First-principles data

[DFT-r2SCAN] Ca2ZrTiSi2O10 in P-1: electron polaron level depth (E_CBM − ε_pol) = 1.90 eV, electron self-trapping energy = 0.89 eV, self-trapping energy EST of an electron polaron on a metal or metalloid atom = 0.89 eV
[r²SCAN+rVV10] Sr3GeS4 in Pmn2_1: net magnetic moment μ = 0.00 Bohr magnetons per atom
[DFT-r2SCAN] α-La2S3(0 1 3) surface: ionization potential = 4.82 eV
[DFT-r2SCAN] Ni3Ir2 in I4/mmm: largest atomic magnetic moment = 0.70 μ_B, volume magnetization μ0M = 0.26 T, absolute spin polarisation at the Fermi level = 31 %